Relaxed structures from a DFT study of one Zr atom on free-standing monolayer 1T-HfSe2 with one Se vacancy in the upper face

They can include metastable forms and reference structures, such as a clean host or a free molecule. Learned potentials proposed many of the starting structures, and made any amorphous part.

A slab (Hf16Se31Zr), relaxed in r2SCAN+rVV10:
48
Lattice="15.019 0 0 -7.5095 13.0068 0 0 0 17" pbc="T T F"
Se 5.509 11.854 6.516
Se 0.05 2.217 6.816
Se -5.565 11.944 6.816
Se 11.155 2.204 6.9
Se 7.486 8.56 6.899
Se 3.813 2.203 6.971
Se -1.905 5.414 7.003
Se 1.917 5.419 7.019
Se 3.746 8.626 6.971
Se -3.775 8.654 7.003
Se -0.011 8.667 7.022
Se 1.832 11.94 6.972
Se -1.86 11.961 7.02
Se 7.481 2.195 7.056
Se 5.64 5.383 7.055
Se 9.379 5.416 7.059
Hf 13.182 0.969 8.128
Hf 7.429 10.932 8.126
Hf 1.925 1.113 8.336
Hf 3.854 10.897 8.385
Hf 9.412 1.09 8.518
Hf -0.013 4.33 8.497
Hf 5.648 7.606 8.516
Hf -3.769 10.831 8.498
Hf 5.653 1.069 8.62
Hf 11.268 4.296 8.574
Hf 3.754 4.364 8.619
Hf -1.892 7.581 8.586
Hf 1.885 7.619 8.566
Hf 9.352 7.609 8.573
Hf 0.032 10.831 8.567
Hf 7.513 4.337 8.656
Se 11.357 0.027 10.041
Se 13.221 3.015 9.974
Se 5.7 9.823 10.04
Se 9.219 9.946 9.974
Se 3.62 0.014 10.054
Se 1.82 3.13 10.053
Se -0.004 6.467 10.093
Se 3.758 6.527 10.133
Se 11.253 6.498 10.121
Se -1.914 9.772 10.093
Se 1.971 9.81 10.069
Se 0.02 13 10.133
Se 5.62 3.247 10.182
Se 9.425 3.224 10.154
Se 7.503 6.553 10.153
Zr 6.381 12.354 10.484

A slab (Hf16Se31Zr, net moment 2 μB), relaxed in r2SCAN+rVV10:
48
Lattice="15.019 0 0 -7.5095 13.0068 0 0 0 17" pbc="T T F"
Se -0.015 2.304 6.517
Se -5.631 11.849 6.814
Se 5.602 11.85 6.815
Se 3.826 2.24 6.897
Se 11.166 2.239 6.897
Se -1.927 5.444 6.969
Se 1.899 5.447 6.97
Se -3.792 8.632 7.017
Se 3.762 8.632 7.018
Se 7.494 8.599 6.97
Se -0.015 8.678 7.019
Se -1.885 11.945 7
Se 1.858 11.945 6.999
Se 7.495 2.172 7.056
Se 5.654 5.425 7.052
Se 9.336 5.426 7.053
Hf 1.745 1.102 8.124
Hf 13.249 1.102 8.129
Hf 7.493 10.777 8.335
Hf -0.013 4.218 8.385
Hf 3.732 4.305 8.515
Hf 11.257 4.306 8.514
Hf -3.769 10.851 8.495
Hf 3.739 10.853 8.496
Hf 5.587 1.097 8.572
Hf 9.409 1.099 8.57
Hf -1.868 7.559 8.563
Hf 1.842 7.56 8.565
Hf 5.594 7.572 8.616
Hf 9.4 7.572 8.618
Hf -0.015 10.847 8.582
Hf 7.495 4.331 8.654
Se 3.493 0.045 9.971
Se 11.496 0.045 9.974
Se 1.839 3.152 10.038
Se 13.15 3.156 10.041
Se 7.495 0.008 10.118
Se -0.014 6.391 10.067
Se 3.722 6.484 10.131
Se 11.268 6.485 10.131
Se -1.922 9.774 10.09
Se 1.894 9.775 10.09
Se 5.696 9.859 10.052
Se 9.296 9.86 10.051
Se 5.572 3.228 10.15
Se 9.418 3.227 10.151
Se 7.494 6.51 10.18
Zr -0.018 1.3 10.483

A slab (Hf16Se31Zr, net moment 2 μB), relaxed in r2SCAN+rVV10:
48
Lattice="15.019 0 0 -7.5095 13.0068 0 0 0 17" pbc="T T F"
Se 5.532 11.844 6.517
Se 0.073 2.209 6.814
Se -5.543 11.936 6.815
Se 11.178 2.196 6.897
Se 7.507 8.552 6.897
Se 3.836 2.194 6.97
Se -1.882 5.404 6.999
Se 1.941 5.41 7.017
Se -3.752 8.645 6.999
Se 3.768 8.618 6.969
Se 0.012 8.658 7.019
Se 1.855 11.93 6.97
Se -1.837 11.951 7.017
Se 7.504 2.187 7.052
Se 5.663 5.375 7.054
Se 9.401 5.407 7.056
Hf 13.204 0.962 8.125
Hf 7.452 10.924 8.127
Hf 1.949 1.104 8.335
Hf 3.875 10.887 8.385
Hf 9.435 1.083 8.513
Hf 0.007 4.32 8.495
Hf 5.672 7.599 8.516
Hf -3.748 10.821 8.495
Hf 5.676 1.06 8.617
Hf 11.288 4.291 8.572
Hf 3.773 4.356 8.618
Hf -1.867 7.573 8.582
Hf 1.908 7.612 8.564
Hf 9.375 7.6 8.57
Hf 0.052 10.825 8.564
Hf 7.531 4.328 8.654
Se 11.379 0.018 10.039
Se 13.244 3.005 9.972
Se 5.724 9.815 10.04
Se 9.244 9.936 9.973
Se 3.644 0.005 10.051
Se 1.843 3.123 10.051
Se 9.448 3.214 10.15
Se -3.744 6.489 10.118
Se 0.017 6.458 10.09
Se 3.779 6.518 10.132
Se -1.891 9.762 10.09
Se 1.993 9.802 10.067
Se 0.044 12.991 10.13
Se 5.644 3.237 10.18
Se 7.526 6.545 10.151
Zr 6.402 12.348 10.483

A slab (Hf16Se31Zr), relaxed in r2SCAN+rVV10:
48
Lattice="15.019 0 0 -7.5095 13.0068 0 0 0 17" pbc="T T F"
Se -5.536 11.868 6.516
Se -0.077 2.231 6.814
Se 5.539 11.958 6.813
Se 3.838 2.218 6.901
Se 7.508 8.574 6.899
Se 11.18 2.216 6.972
Se -1.943 5.433 7.019
Se 1.878 5.427 7.002
Se -3.773 8.64 6.973
Se -0.016 8.681 7.021
Se 3.749 8.667 7.002
Se -1.859 11.955 6.974
Se 1.833 11.973 7.019
Se 7.51 2.208 7.057
Se 5.615 5.43 7.059
Se 9.352 5.398 7.056
Hf 1.81 0.986 8.128
Hf 7.561 10.946 8.126
Hf 13.067 1.127 8.335
Hf -3.882 10.912 8.385
Hf 5.578 1.104 8.521
Hf -0.013 4.344 8.497
Hf 9.343 7.623 8.519
Hf 3.742 10.846 8.497
Hf 9.337 1.084 8.619
Hf 3.726 4.311 8.574
Hf 11.239 4.379 8.618
Hf -1.911 7.635 8.566
Hf 1.866 7.594 8.583
Hf 5.639 7.624 8.574
Hf -0.058 10.845 8.567
Hf 7.48 4.352 8.657
Se 3.631 0.04 10.042
Se 1.772 3.029 9.974
Se 9.292 9.839 10.041
Se 5.775 9.96 9.973
Se 7.463 0.006 10.134
Se 11.373 0.027 10.052
Se 13.173 3.144 10.052
Se -0.021 6.481 10.092
Se 3.739 6.513 10.121
Se 11.236 6.54 10.133
Se -1.997 9.824 10.069
Se 1.887 9.785 10.092
Se 5.566 3.238 10.154
Se 9.372 3.26 10.182
Se 7.489 6.567 10.154
Zr -6.417 12.372 10.484

A slab (Hf16Se31Zr, net moment 2 μB), relaxed in r2SCAN+rVV10:
48
Lattice="15.019 0 0 -7.5095 13.0068 0 0 0 17" pbc="T T F"
Zr 13.055 1.134 6.291
Se 3.904 2.263 7.395
Se 11.048 2.292 7.419
Se 7.502 8.494 7.395
Se 0.039 2.138 7.509
Se 7.514 2.188 7.523
Se -1.892 5.411 7.517
Se 1.876 5.406 7.509
Se 5.648 5.41 7.547
Se 9.372 5.405 7.523
Se -3.766 8.656 7.475
Se -0.006 8.674 7.47
Se 3.765 8.679 7.509
Se -1.87 11.94 7.475
Se 1.877 11.94 7.516
Se 5.677 11.904 7.509
Se -5.718 11.972 7.572
Hf 2.213 1.2 8.868
Hf 7.577 10.491 8.867
Hf 12.855 1.249 9.041
Hf -1.884 7.617 9.033
Hf 1.877 7.587 9.029
Hf -3.722 10.82 9.016
Hf -0.029 10.83 9.033
Hf 5.752 1.084 9.109
Hf -0.023 4.443 9.112
Hf 3.785 4.403 9.109
Hf 5.588 7.527 9.109
Hf 9.446 7.483 9.109
Hf 3.65 10.805 9.111
Hf 9.322 1.048 9.158
Hf 7.517 4.331 9.16
Hf 11.263 4.41 9.158
Se 1.848 3.157 10.539
Se 5.7 9.828 10.539
Se 3.717 0.018 10.579
Se -0.003 6.535 10.649
Se 1.849 9.741 10.649
Se -1.89 9.762 10.61
Se 9.353 9.778 10.58
Se 5.618 3.244 10.676
Se 9.394 3.248 10.659
Se -1.857 3.269 10.664
Se -3.719 6.539 10.709
Se 3.726 6.52 10.694
Se 7.509 6.52 10.676
Se -0.013 12.958 10.709
Se 3.75 12.981 10.663

A slab (Hf16Se31Zr), relaxed in r2SCAN+rVV10:
48
Lattice="15.019 0 0 -7.5095 13.0068 0 0 0 17" pbc="T T F"
Zr 0.001 4.311 6.344
Se -0.006 1.964 7.349
Se 3.912 2.276 7.332
Se 11.103 2.274 7.334
Se -1.991 5.5 7.404
Se 1.989 5.506 7.406
Se 7.507 8.476 7.354
Se -1.873 11.946 7.43
Se 1.869 11.946 7.43
Se 7.508 2.199 7.459
Se 5.653 5.42 7.48
Se 9.362 5.42 7.481
Se -3.769 8.659 7.468
Se -0.002 8.671 7.455
Se 3.765 8.66 7.47
Se -5.702 11.957 7.493
Se 5.696 11.956 7.495
Hf 2.188 1.217 8.781
Hf 12.826 1.215 8.785
Hf 7.506 10.512 8.765
Hf 5.713 1.071 9.042
Hf 9.302 1.07 9.043
Hf -3.739 10.826 8.982
Hf -0.002 10.844 8.989
Hf 3.735 10.827 8.985
Hf -0.002 4.343 9.112
Hf 3.837 4.349 9.096
Hf 7.508 4.33 9.103
Hf 11.177 4.348 9.095
Hf 5.581 7.523 9.082
Hf 9.433 7.523 9.082
Hf -1.847 7.664 9.062
Hf 1.843 7.663 9.063
Se 3.698 0.038 10.522
Se 11.315 0.038 10.525
Se 1.894 3.131 10.527
Se 13.119 3.132 10.528
Se 5.706 9.815 10.532
Se 9.309 9.816 10.529
Se -3.732 6.504 10.607
Se -0.003 6.531 10.607
Se 3.727 6.504 10.609
Se 7.507 6.513 10.635
Se -1.891 9.795 10.607
Se 1.885 9.795 10.608
Se -0.004 12.978 10.611
Se 5.629 3.228 10.654
Se 9.385 3.228 10.656

A slab (Hf16Se31Zr, net moment 2 μB), relaxed in r2SCAN+rVV10:
48
Lattice="15.019 0 0 -7.5095 13.0068 0 0 0 17" pbc="T T F"
Zr -0.002 0.001 6.467
Se 3.817 2.206 7.217
Se 11.197 2.207 7.217
Se -0.002 2.439 7.16
Se 7.507 8.598 7.218
Se -5.401 11.789 7.161
Se 5.396 11.789 7.161
Se 7.507 2.173 7.367
Se 5.633 5.419 7.367
Se 9.382 5.419 7.367
Se -1.893 5.473 7.368
Se 1.888 5.473 7.368
Se -3.718 8.636 7.369
Se 3.714 8.636 7.368
Se -0.002 8.673 7.418
Se -1.828 11.909 7.369
Se 1.824 11.909 7.368
Hf 1.954 1.131 8.599
Hf 13.061 1.13 8.598
Hf 7.507 10.75 8.6
Hf 5.64 1.054 8.915
Hf 9.375 1.054 8.915
Hf -0.002 4.365 8.923
Hf 3.732 4.36 8.914
Hf 11.285 4.361 8.915
Hf 5.599 7.595 8.915
Hf 9.416 7.595 8.915
Hf -3.732 10.826 8.924
Hf 3.728 10.826 8.924
Hf 7.508 4.336 8.958
Hf -1.87 7.594 8.975
Hf 1.866 7.594 8.975
Hf -0.002 10.829 8.975
Se 3.627 0.058 10.377
Se 11.387 0.058 10.376
Se 1.861 3.116 10.376
Se 13.153 3.116 10.376
Se 5.741 9.837 10.377
Se 9.273 9.837 10.377
Se 7.508 0.026 10.495
Se 5.609 3.241 10.462
Se 9.406 3.241 10.462
Se -0.002 6.479 10.532
Se 3.774 6.492 10.495
Se 7.507 6.529 10.462
Se 11.241 6.492 10.495
Se -1.901 9.769 10.533
Se 1.897 9.769 10.532

A slab (Hf16Se31Zr, net moment 2 μB), relaxed in r2SCAN+rVV10:
48
Lattice="15.019 0 0 -7.5095 13.0068 0 0 0 17" pbc="T T F"
Se 10.762 2.467 6.44
Se -0.334 2.226 6.453
Se 1.907 5.392 6.737
Se -2.068 5.53 6.715
Se 7.433 2.31 6.786
Se -0.026 8.673 6.836
Se 1.896 11.884 6.809
Se 3.963 2.152 6.875
Se 5.642 5.503 6.905
Se 9.236 5.571 6.95
Se 3.816 8.676 6.889
Se -1.912 11.864 7.026
Se 5.874 11.931 7.039
Se 7.534 8.707 7.052
Se -3.844 8.798 7.072
Se -5.632 12.276 7.645
Hf 12.427 1.202 7.793
Hf -0.161 4.395 8.037
Hf 9.212 1.106 8.334
Hf 3.79 4.395 8.312
Hf 11.108 4.36 8.322
Hf 1.832 7.587 8.335
Hf -1.898 7.599 8.41
Hf 0.049 10.844 8.447
Hf 3.706 10.837 8.428
Hf 5.992 1.014 8.524
Hf 7.465 4.304 8.531
Hf 5.594 7.566 8.584
Zr 0.083 1.057 8.709
Hf 9.392 7.554 8.686
Hf 7.515 10.636 8.709
Hf -3.608 10.814 8.809
Hf 2.995 1.171 8.982
Se 13.126 3.005 9.603
Se 11.253 0.086 9.821
Se 1.601 3.148 9.808
Se -0.025 6.353 9.843
Se 5.487 3.209 10.023
Se 9.368 3.239 9.978
Se 3.659 6.435 9.992
Se 11.315 6.392 10.042
Se 1.933 9.68 9.975
Se 7.435 6.466 10.144
Se -1.704 9.611 10.123
Se 0.204 12.878 10.125
Se 5.561 9.796 10.152
Se -5.61 9.718 10.276
Se -3.18 12.777 10.56

A slab (Hf16Se31Zr), relaxed in r2SCAN+rVV10:
48
Lattice="15.019 0 0 -7.5095 13.0068 0 0 0 17" pbc="T T F"
Se 5.681 11.132 6.15
Se 7.577 8.304 6.686
Se 3.787 8.297 6.758
Se 0.043 8.643 6.835
Se -1.833 11.975 6.846
Se 2.097 11.995 6.766
Se 3.765 2.21 6.945
Se 7.472 2.216 6.923
Se -3.697 8.684 6.859
Se -5.691 12.084 6.89
Se 5.667 5.247 7.019
Se 9.334 5.448 7.007
Se 11.132 2.558 7.074
Se 1.751 5.182 7.128
Se -1.757 5.397 7.131
Zr 12.227 0.233 7.23
Hf 7.492 10.468 7.906
Se -0.595 1.66 8.072
Hf 3.792 10.448 8.207
Hf -3.717 10.839 8.347
Hf 0.092 10.868 8.342
Hf 9.264 1.044 8.439
Hf 1.873 7.478 8.414
Hf 2.094 1.141 8.478
Hf 5.731 1.062 8.512
Hf 5.662 7.402 8.469
Hf 9.484 7.606 8.506
Hf -1.809 7.722 8.51
Hf 7.582 4.299 8.637
Hf 3.763 4.32 8.668
Hf 11.26 4.819 8.662
Hf -0.119 4.378 8.957
Hf 12.204 2.145 9.51
Se 3.832 12.747 9.743
Se 5.775 9.801 9.773
Se 9.25 9.915 9.813
Se 1.922 9.705 9.879
Se -1.817 9.91 9.963
Se -3.79 12.982 10.035
Se 5.702 3.178 10.141
Se 9.62 3.155 10.131
Se 3.786 6.519 10.111
Se 7.554 6.507 10.087
Se 0.013 12.934 10.058
Se 1.906 3.142 10.21
Se 0.067 6.703 10.173
Se -3.711 6.895 10.244
Se -1.901 4.064 10.85

A slab (Hf16Se31Zr, net moment 2 μB), relaxed in r2SCAN+rVV10:
48
Lattice="15.019 0 0 -7.5095 13.0068 0 0 0 17" pbc="T T F"
Se 5.568 11.609 6.095
Se 3.652 7.912 6.162
Se 7.59 8.432 6.425
Se -3.696 8.687 6.666
Se -0.029 8.757 6.684
Se -5.567 12.122 6.661
Se 5.669 5.176 6.804
Se -1.77 12.054 6.778
Se 3.79 2.141 6.886
Se 1.651 5.145 6.986
Se 9.52 5.298 7.031
Se 7.701 2.191 7.066
Se 2.121 12.313 7.072
Se -1.829 5.323 7.195
Hf 3.669 10.174 7.213
Hf 7.486 10.65 7.669
Se 11.701 2.111 7.798
Hf 5.61 7.414 8.089
Hf 1.857 7.495 8.166
Hf -3.729 10.84 8.187
Hf 9.409 7.631 8.28
Hf -1.878 7.73 8.343
Hf 0.032 10.86 8.303
Hf 2.157 1.006 8.501
Hf 5.734 1.129 8.507
Hf 3.738 4.297 8.478
Zr 4.586 12.51 8.524
Hf 7.519 4.382 8.574
Hf 11.277 4.604 8.886
Hf 9.282 1.282 8.972
Hf -0.015 4.777 8.987
Se 5.444 9.914 9.215
Se 14.679 0.218 9.278
Se 2.182 9.806 9.45
Se 9.171 9.925 9.6
Se 3.807 6.569 9.819
Se 7.415 6.702 9.864
Se -1.86 9.89 9.857
Se 1.79 3.132 10.001
Se -3.722 12.892 10.018
Hf 12.817 1.764 10.104
Se 5.59 3.265 10.092
Se -3.826 6.913 10.095
Se -0.059 12.902 10.144
Se 0.097 6.98 10.15
Se 9.279 3.503 10.366
Se -1.858 4.128 10.848
Se 11.01 0.176 10.905

A slab (Hf16Se31Zr, net moment 2 μB), relaxed in r2SCAN+rVV10:
48
Lattice="15.019 0 0 -7.5095 13.0068 0 0 0 17" pbc="T T F"
Zr 11.213 0.012 6.382
Se 11.108 2.436 7.185
Se 3.922 2.261 7.265
Se 7.52 8.511 7.307
Se 1.672 11.818 7.298
Se 5.798 11.883 7.302
Se 7.509 2.189 7.379
Se -1.891 5.447 7.417
Se 1.871 5.418 7.409
Se 5.644 5.432 7.42
Se 9.361 5.467 7.435
Se -0.051 8.667 7.418
Se 3.748 8.69 7.377
Se -1.903 11.911 7.43
Se -0.031 2.057 7.483
Se -3.764 8.66 7.471
Se -5.675 11.945 7.487
Hf 2.173 1.248 8.689
Hf 12.786 1.18 8.707
Hf 7.523 10.523 8.763
Hf 9.437 1.024 8.86
Hf -0.033 4.345 8.94
Hf 1.85 7.665 8.927
Hf 3.752 10.99 8.851
Hf 5.777 1.052 8.998
Hf 7.55 4.317 9.039
Hf 11.248 4.323 9.021
Hf 3.78 4.432 8.973
Hf -1.867 7.579 9.019
Hf 5.573 7.584 8.981
Hf -3.724 10.834 9
Hf 0.004 10.833 9.048
Hf 9.45 7.501 9.07
Se 1.885 3.171 10.436
Se 5.66 9.823 10.44
Se 11.308 0.03 10.54
Se 3.694 0.072 10.461
Se 5.613 3.247 10.516
Se 9.371 3.204 10.527
Se 13.13 3.167 10.459
Se 0.023 6.475 10.525
Se 3.733 6.526 10.542
Se 7.474 6.512 10.544
Se 1.931 9.766 10.504
Se 9.306 9.789 10.508
Se 7.549 0.011 10.562
Se -3.737 6.483 10.618
Se -1.897 9.758 10.588

A slab (Hf16Se31Zr, net moment 2 μB), relaxed in r2SCAN+rVV10:
48
Lattice="15.019 0 0 -7.5095 13.0068 0 0 0 17" pbc="T T F"
Se 0.389 2.469 6.55
Se 10.912 2.261 6.875
Se -5.539 11.877 6.856
Se 3.874 2.244 7.064
Se -1.917 5.346 7.092
Se 2.007 5.494 7.126
Se 7.483 8.502 7.101
Se -3.779 8.58 7.082
Se -1.823 11.942 7.101
Se 7.443 2.221 7.2
Se 9.329 5.41 7.176
Se 0.033 8.64 7.158
Se 1.872 11.881 7.189
Se 5.639 5.49 7.28
Se 3.757 8.694 7.271
Se 5.537 11.992 7.353
Hf 13.279 1.54 7.522
Hf 1.93 1.105 8.317
Hf 7.696 10.758 8.353
Hf 0.11 4.403 8.53
Hf -3.704 10.801 8.539
Hf -1.883 7.536 8.623
Hf 9.31 1.026 8.718
Hf 5.614 1.094 8.727
Hf 11.175 4.288 8.658
Hf -0.046 10.811 8.705
Hf 7.459 4.33 8.826
Hf 3.786 4.393 8.776
Hf 9.382 7.538 8.754
Hf 1.885 7.615 8.783
Hf 5.65 7.703 8.859
Hf 3.6 10.799 8.907
Se 13.282 2.756 9.804
Zr 6.011 12.849 9.924
Se 1.784 3.086 10.092
Se -5.644 9.875 10.143
Se -3.944 13.004 10.076
Se -3.71 6.431 10.236
Se -0.041 6.394 10.214
Se -1.95 9.715 10.193
Se 5.812 10.025 10.243
Se 9.441 3.234 10.286
Se -0.087 12.966 10.28
Se 5.61 3.232 10.352
Se 3.752 6.5 10.374
Se 7.548 6.547 10.373
Se 1.772 9.706 10.416
Se 3.456 12.98 10.45

A slab (Hf16Se31Zr), relaxed in r2SCAN+rVV10:
48
Lattice="15.019 0 0 -7.5095 13.0068 0 0 0 17" pbc="T T F"
Se 0.719 2.565 6.158
Se -5.446 11.909 6.535
Se 6.153 12.692 6.477
Se 4.136 2.277 6.785
Hf 13.281 2.425 6.795
Se -1.93 5.139 6.838
Se -3.732 8.506 6.78
Se 7.346 8.528 6.752
Se 9.296 5.268 6.95
Se 2.09 5.598 6.892
Se 10.742 1.975 6.971
Se 5.675 5.336 6.974
Se -1.68 11.86 7.005
Se 0.096 8.64 7.119
Se 7.469 2.114 7.195
Se 3.751 8.937 7.611
Se 2.152 11.857 7.617
Hf 7.55 10.808 7.815
Hf 2.197 1.217 7.853
Hf 0.279 4.311 8.258
Hf -3.74 10.757 8.265
Hf -1.879 7.375 8.391
Hf 9.418 7.523 8.369
Zr 12.185 0.197 8.546
Hf 11.089 4.2 8.524
Hf 5.611 7.339 8.488
Hf 3.789 4.332 8.614
Hf 5.663 1.01 8.686
Hf 7.447 4.266 8.731
Hf 1.854 7.419 8.77
Hf -0.151 10.683 8.786
Hf 9.151 1.121 9.023
Se 13.303 2.593 9.392
Hf 3.3 10.686 9.605
Se 9.212 9.867 9.668
Se 1.863 2.938 9.819
Se 5.924 10.995 9.814
Se -4.033 12.938 9.793
Se -0.134 6.221 10.035
Se 11.2 6.439 9.975
Se -2.112 9.567 10.033
Se 7.516 6.632 10.086
Se 5.569 3.177 10.242
Se 3.842 6.405 10.242
Se 9.358 3.388 10.361
Se -0.274 12.853 10.391
Se 1.429 9.369 10.65
Se 3.223 12.992 10.842

A slab (Hf16Se31Zr), relaxed in r2SCAN+rVV10:
48
Lattice="15.019 0 0 -7.5095 13.0068 0 0 0 17" pbc="T T F"
Se 4.019 2.306 6.803
Se 10.997 2.306 6.802
Se -5.581 11.84 6.793
Se 5.579 11.84 6.792
Se 7.507 8.591 6.923
Se 7.508 2.207 6.989
Se -1.857 5.422 6.998
Se 1.855 5.422 6.999
Se 5.668 5.473 7.005
Se 9.346 5.474 7.004
Se -3.748 8.605 6.97
Se -0.001 8.645 7.005
Se 3.745 8.604 6.97
Se -1.843 11.95 6.965
Se 1.842 11.95 6.964
Se -0.001 2.044 7.302
Hf 2.255 1.017 8.109
Hf 12.762 1.018 8.106
Hf 7.507 10.728 8.285
Hf 3.77 4.348 8.512
Hf 11.243 4.352 8.51
Hf -3.692 10.78 8.461
Hf 0 10.843 8.505
Hf 3.69 10.78 8.46
Hf 5.717 1.128 8.578
Hf 9.3 1.129 8.577
Hf -0.001 4.427 8.628
Hf 7.506 4.375 8.607
Hf -1.872 7.572 8.559
Hf 1.868 7.571 8.561
Hf 5.604 7.565 8.602
Hf 9.409 7.566 8.601
Se 1.968 3.135 10.013
Se 13.046 3.139 10.013
Se -5.698 9.889 9.995
Se 5.694 9.888 9.995
Se -3.844 12.998 10.012
Se 3.843 13 10.01
Zr -0.003 1.417 10.05
Se 5.629 3.264 10.128
Se 9.389 3.264 10.126
Se 3.757 6.504 10.144
Se 11.259 6.505 10.142
Se -1.89 9.777 10.082
Se 1.889 9.777 10.083
Se -0.002 6.502 10.208
Se 7.508 6.532 10.167
Se 0 12.981 10.151

A slab (Hf16Se31Zr), relaxed in r2SCAN+rVV10:
48
Lattice="15.019 0 0 -7.5095 13.0068 0 0 0 17" pbc="T T F"
Se -0.732 2.546 6.115
Se 10.865 2.277 6.636
Se 1.826 5.308 6.698
Se -2.242 5.582 6.726
Se 3.761 8.606 6.841
Se 1.83 11.836 6.85
Se 5.629 5.411 6.896
Se -0.088 8.634 6.852
Se 5.813 11.88 6.933
Se 4.019 2.058 7
Se 7.496 2.157 6.957
Se 9.185 5.474 6.993
Se 7.497 8.604 6.968
Se -1.998 11.793 7.149
Zr 1.475 1.986 7.233
Se -3.92 8.863 7.165
Hf 12.765 1.272 7.887
Hf -0.343 4.491 8.114
Se -5.758 12.548 8.133
Hf 1.819 7.509 8.313
Hf 3.708 4.45 8.391
Hf 11.05 4.374 8.431
Hf -1.987 7.587 8.447
Hf 3.711 10.784 8.351
Hf 9.316 0.979 8.473
Hf 5.53 7.484 8.52
Hf 7.405 10.549 8.539
Hf 0.05 10.703 8.513
Hf 7.391 4.258 8.58
Hf 6.031 0.809 8.654
Hf 9.332 7.535 8.683
Hf -3.647 10.824 9.018
Hf 3.279 1.327 9.506
Se 1.547 3.217 9.625
Se 13.084 3.111 9.71
Se 11.419 0.041 9.799
Se -0.069 6.426 9.873
Se 5.381 3.076 10.041
Se 3.604 6.438 10.045
Se 1.954 9.616 9.962
Se 9.323 3.195 10.057
Se 7.358 6.425 10.142
Se 11.222 6.406 10.112
Se 5.56 9.745 10.074
Se -1.724 9.55 10.219
Se 9.25 9.724 10.246
Se 0.287 12.775 10.247
Se -3.07 12.582 10.885

A slab (Hf16Se31Zr), relaxed in r2SCAN+rVV10:
48
Lattice="15.019 0 0 -7.5095 13.0068 0 0 0 17" pbc="T T F"
Se 0.044 2.254 6.795
Se 11.012 2.331 6.799
Se 7.521 8.376 6.799
Se -5.538 11.923 6.795
Se 3.819 2.208 6.922
Se 7.443 2.175 7
Se -1.918 5.439 6.961
Se 5.602 5.363 7
Se 9.353 5.403 6.983
Se 1.928 5.462 6.966
Se -3.761 8.631 6.961
Se 0.022 8.687 7.001
Se 3.74 8.692 6.994
Se 1.885 11.904 6.995
Se -1.818 11.951 6.967
Se 5.74 11.989 7.303
Hf 13.006 1.448 8.11
Hf 7.754 10.544 8.11
Hf 1.973 1.142 8.29
Hf 9.366 1.095 8.508
Hf 0.018 4.422 8.459
Hf -1.881 7.588 8.5
Hf 5.628 7.568 8.508
Hf -3.674 10.816 8.459
Hf 5.664 1.076 8.598
Hf 7.475 4.319 8.601
Hf 3.761 4.372 8.598
Hf 11.182 4.392 8.573
Hf 9.391 7.493 8.573
Hf 1.886 7.604 8.556
Hf 0.016 10.844 8.556
Hf 3.675 10.796 8.625
Se 11.315 0.141 10.012
Se 1.794 3.135 9.995
Se -1.829 3.185 10.011
Se 5.776 9.733 10.012
Se -5.669 9.835 10.01
Zr 6.279 12.299 10.05
Se -3.901 12.998 9.995
Se 7.506 0.006 10.14
Se 9.376 3.246 10.122
Se -3.734 6.519 10.147
Se -0.014 6.486 10.079
Se 3.755 6.503 10.14
Se 7.496 6.501 10.122
Se -1.902 9.757 10.079
Se 5.607 3.24 10.162
Se 1.878 9.759 10.205

A slab (Hf16Se31Zr), relaxed in r2SCAN+rVV10:
48
Lattice="15.019 0 0 -7.5095 13.0068 0 0 0 17" pbc="T T F"
Se 5.602 11.008 6.086
Se -5.552 11.993 6.747
Se 3.728 8.282 6.776
Se 7.57 8.38 6.803
Se 3.781 2.231 6.925
Se -3.693 8.632 6.949
Se -1.772 12.007 6.895
Se 7.607 2.276 6.991
Se 0.014 8.685 7.019
Se 2.06 12.057 7.001
Se 5.644 5.288 7.059
Se 9.444 5.436 7.179
Se 1.693 5.315 7.25
Se 11.419 2.486 7.428
Se -1.805 5.405 7.377
Zr 4.639 12.983 7.37
Hf 7.432 10.702 7.944
Hf 3.764 10.373 8.323
Hf 2.165 1.02 8.437
Hf -3.72 10.847 8.35
Hf 5.742 1.117 8.507
Hf 5.656 7.477 8.521
Hf 0.094 10.904 8.47
Hf 1.959 7.61 8.586
Hf 9.379 7.674 8.613
Se 14.532 0.408 8.744
Hf 9.291 1.225 8.656
Hf 3.766 4.339 8.669
Hf 7.528 4.364 8.719
Hf -1.865 7.781 8.652
Hf 11.193 4.684 8.98
Hf -0.029 4.756 9.154
Hf 12.63 1.831 9.656
Se 5.769 9.82 9.838
Se -5.776 10.003 9.849
Se 3.723 12.778 10.006
Se -3.733 12.986 10.042
Se 7.483 0.016 10.136
Se 1.761 3.038 10.061
Se 1.88 9.781 10.074
Se -1.872 9.963 10.063
Se 5.614 3.212 10.187
Se 3.805 6.49 10.187
Se 7.509 6.573 10.194
Se -3.779 6.884 10.347
Se 9.36 3.277 10.37
Se 0.051 6.881 10.433
Se -1.907 3.939 10.914

A slab (Hf16Se31Zr, net moment 2 μB), relaxed in r2SCAN+rVV10:
48
Lattice="15.019 0 0 -7.5095 13.0068 0 0 0 17" pbc="T T F"
Se 5.566 10.974 6.299
Zr 12.961 0.444 6.7
Se 7.555 8.368 7.054
Se -5.662 12.031 7.122
Se 1.853 12.018 7.132
Se 3.889 2.282 7.154
Se 3.696 8.548 7.196
Se -3.749 8.61 7.215
Se -0.014 8.639 7.23
Se -1.85 11.982 7.182
Se 7.558 2.204 7.299
Se 5.646 5.35 7.303
Se 11.231 2.295 7.408
Se 1.817 5.349 7.373
Se -1.889 5.357 7.397
Se 9.42 5.389 7.388
Se -0.149 2.017 7.622
Hf 7.427 10.621 8.231
Hf 3.97 11.073 8.524
Hf 2.191 1.18 8.59
Hf 5.574 7.582 8.744
Hf -3.698 10.821 8.655
Hf 0.096 10.817 8.731
Hf 5.775 1.071 8.819
Hf -1.884 7.609 8.833
Hf 1.877 7.629 8.815
Hf 9.406 1.02 8.894
Hf 7.544 4.339 8.948
Hf 3.786 4.396 8.904
Hf 9.399 7.578 8.884
Hf -0.029 4.411 9.021
Hf 11.256 4.41 9.073
Hf 12.779 1.251 9.335
Se 5.76 9.889 10.103
Se 9.22 9.932 10.094
Se 1.985 9.836 10.212
Se -1.892 9.832 10.29
Se -3.803 12.987 10.273
Se 1.905 3.106 10.363
Se 5.619 3.206 10.423
Se 3.777 6.554 10.404
Se 7.474 6.563 10.404
Se -0.012 12.939 10.395
Se 9.352 3.225 10.501
Se -3.752 6.638 10.505
Se 0.005 6.59 10.465
Se 3.608 12.818 10.604
Se -1.883 3.449 10.701
